Simulation summary

At the HSE06 hybrid DFT level, SnAuAg [F-43m] shows a density of states within about 0.4 eV of the Fermi level of 0.336 states/eV per atom. According to r2SCAN+rVV10, the (001) face of AuNi [P4/nmm] (film thickness 13.9 Å) (remark: doubtful) has a surface energy of 1.32 J/m2. According to r2SCAN meta-GGA, an Y_{La} center in Cu2NiLa [P63/mmc] (25% Y doping) has a lattice constant a of 4.130 Å, a lattice constant c of 9.513 Å, a mean distance from the doped site to its 14 nearest neighbours of 3.045 Å and a change in volume per atom of -2.448 %. At the r2SCAN meta-GGA level, a Va_{W}^{0} center (site 1 of 3) in W7Ta [P-4m2] (W-rich limit, 32-atom supercell) shows a formation energy of 4.32 eV.